Formula, Space group, Functional, net spin moment [μB/atom]
Cu3Au3Ga2Al, P-62m, r²SCAN, 0.0
Os2W12Nb2Ta2Hf, "Cmmm, #65", r²SCAN, 0.0